[hybrid DFT (HSE06)] HfCoSi (I4/mmm), (100) slab, 7.4 Å film: N(E) within ~0.2 eV of EF = 0.309 states/eV per atom
[hybrid DFT (HSE06)] MoMnAs, (110) slab, about 8 Å thick (on the ordered crystal's own axes), with Fe for the outermost Mn: N(E) within ~0.2 eV of EF = 0.344 states/eV per atom
[DFT (LDA)] Pd₂Al, (001) slab, about 15 Å thick, with Au for the outermost Pd (remark: doubtful): N(E) within ~0.2 eV of EF = 0.355 states/eV per atom
[rVV10] TaSn3S2Se6 (P2/m), sheet, 1 layer: N(E) within ~0.2 eV of EF = 0.183 states/eV per atom
[MGGAC] Ti₄IrRh (P4/mmm), (101) slab, 11.6 Å film: N(E) within ~0.2 eV of EF = 0.720 states/eV per atom
[MGGAC] MgPd₂ (Pnma), (001) slab, 12.2 Å film (remark: doubtful): N(E) within ~0.2 eV of EF = 0.433 states/eV per atom
[r2SCAN+SOC] Y₄Au₃Zn (P4/mmm): N(E) within ~0.2 eV of EF = 0.550 states/eV per atom
[DFT (r2SCAN)] IrCo (P-3m1), (10-10) slab, 4.6 Å film: N(E) within ~0.2 eV of EF = 1.091 states/eV per atom, electron spin polarization in an energy window around EF = -16.13 %, largest single-site spin moment (m_max) = 2.125 μB
[r2SCAN-L] Rh₄Pt₅ (I4/mmm): N(E) within ~0.2 eV of EF = 1.860 states/eV per atom
[hybrid DFT (HSE06)] kotulskite (palladium monotelluride) (P6₃/mmc), (10-10) slab, 10.8 Å film: N(E) within ~0.2 eV of EF = 0.393 states/eV per atom
[optB88-vdW] Ru₆Pt (R-3m), (11-20) slab, 5.4 Å film: N(E) within ~0.2 eV of EF = 1.354 states/eV per atom
[hybrid DFT (HSE06)] Y6PdCu5 (Cmmm), (010) surface, 14.6 Å film: N(E) within ~0.2 eV of EF = 0.597 states/eV per atom
[DFT (r2SCAN)] Ra₂SrPtO₆ (Fm-3m), (110) slab, 12.1 Å film: N(E) within ~0.2 eV of EF = 1.012 states/eV per atom
[hybrid DFT (HSE06)] ScAg3Zn2 (P63/mmc), (10-10) surface, 7.7 Å film: N(E) within ~0.2 eV of EF = 0.438 states/eV per atom
[hybrid DFT (HSE06)] HfNbAg, (100) film, about 8 Å thick, with Au for the outermost Ag: N(E) within ~0.2 eV of EF = 0.590 states/eV per atom
[HSEsol] LiRuO₃ (Pnma), (100) slab, 10.3 Å film: N(E) within ~0.2 eV of EF = 0.337 states/eV per atom
[DFT (r2SCAN)] Ag2Al (C2/c): N(E) within ~0.2 eV of EF = 0.294 states/eV per atom
[DFT-PBEsol] Nb4MoGe3 (I4/mcm), (101) surface, 9.0 Å film: N(E) within ~0.2 eV of EF = 0.561 states/eV per atom
[DFT-PBEsol] CrIr₅ (P4/mmm), (110) slab, 5.7 Å film (remark: doubtful): N(E) within ~0.2 eV of EF = 1.396 states/eV per atom, electron spin polarization in an energy window around EF = 2.29 %, largest single-site spin moment (m_max) = 1.796 μB
[hybrid DFT (HSE06)] Ti2CSb (P63/mmc): N(E) within ~0.2 eV of EF = 0.553 states/eV per atom
[DFT-PBEsol] La4Ag3Cu (P4/mmm), (110) surface, 10.5 Å film (remark: doubtful): N(E) within ~0.2 eV of EF = 0.991 states/eV per atom
[HSEsol+SOC] HfZrMoIr (F-43m), (110) slab, 4.6 Å film: N(E) within ~0.2 eV of EF = 0.718 states/eV per atom
[hybrid DFT (HSE06)] SrAg₂GaS₄, (100) slab, about 10 Å thick (on the ordered crystal's own axes), with Se for the outermost S: N(E) within ~0.2 eV of EF = 0.329 states/eV per atom
[rev-vdW-DF2] Mg₅VRh₆ (Cmmm), (010) slab, 19.4 Å film: N(E) within ~0.2 eV of EF = 0.463 states/eV per atom